Calculated properties

* R3m-phase InGaZnO4 doped on the Zn site at Ti/(Ti + Zn) = 25 at.% (3.1×10²¹ Ti atoms/cm³), crystal with Ga and Zn in separate layers, periodic array of neutral dopants, at the undoped r2SCAN lattice, site symmetry 3m: DFT (r2SCAN) (remark: not checked against measurements) mean nearest-neighbor distance of Ti 2.018 Å, shortest nearest-neighbor distance of Ti 1.947 Å, longest nearest-neighbor distance of Ti 2.252 Å, displacement of Ti from the lattice site 0.11 Å, magnetic moment per dopant 1.03 μB, mean nearest-neighbor distance of the replaced atom in the undoped host 1.987 Å